Task: estimate the r²SCAN+rVV10 result for a C atom (in C5H8O2; bonded to O and 3 C; C-O 1.42 Å, C-C 1.49 to 1.52 Å) of reacted acetylacetone (enol) (turned into C6H11O2 (with CH3 from the slab, on Si)) on am-SiO2 with a surface concentration of 4.1 Si-CH3 moieties per nm² (coverage 0.69 per nm²) (remark: one small patch, and a learned potential made the glass; other products may be lower).
Answer: height along the surface normal, measured from the adsorbate-free slab's topmost heavy atom 0.9 Å

Q: What does r²SCAN+rVV10 give for a Mo atom (in Cl2MoO2; bonded to 2 O and 2 Cl, and to 2 Ru of the surface) of reacted MoO2Cl2 (split into Cl2MoO (on Al and Ru) and O (on Al and Ru)) on bare RuAl(110) surface (coverage 1.00 per nm²) (remark: other products may be lower)?
A: The height along the surface normal, measured from the adsorbate-free slab's topmost heavy atom is 2.0 Å.

Task: estimate the r²SCAN+rVV10 result for a Cl atom (in Cl5Si2; bonded to Si; Cl-Si 2.09 Å) of reacted Si2Cl6 (split into Cl5Si2 (on Si) and Cl (on Si)) on adsorbate-free Si(100) with buckled Si-Si dimers in a p(2×2) arrangement (coverage 0.85 per nm²) (remark: other products may be lower).
Answer: height along the surface normal, measured from the adsorbate-free slab's topmost heavy atom 1.8 Å

Task: estimate the r²SCAN+rVV10 result for a Ti atom (in Cl3Ti; bonded to 3 Cl, and to 4 Si and 3 Co of the surface) of reacted TiCl4 (split into Cl3Ti (on Co and Si) and Cl (on Co and Si)) on adsorbate-free CoSi2(111) cut to expose an intact Si-Co-Si sandwich layer (coverage 0.91 per nm²) (remark: other products may be lower).
Answer: height along the surface normal, measured from the adsorbate-free slab's topmost heavy atom 1.3 Å

Task: estimate the r²SCAN+rVV10 result for a Cl atom (in Cl3Ti; bonded to Ti; Cl-Ti 2.22 Å) of reacted TiCl4 (split into Cl3Ti (on Al and O) and Cl (on Al)) on clean a-Al2O3 slab (coverage 0.90 per nm²) (remark: one small patch, and a learned potential made the glass; other products may be lower).
Answer: height along the surface normal, measured from the adsorbate-free slab's topmost heavy atom 1.7 Å

Q: What does r²SCAN+rVV10 give for a Cl atom (bonded to Si; Cl-Si 2.12 Å) of intact adsorbed SiCl4 on bare monoclinic HfO2(-111) (coverage 0.76 per nm²) (remark: at best metastable, as a reacted form is lower)?
A: The height along the surface normal, measured from the adsorbate-free slab's topmost heavy atom is 3.8 Å.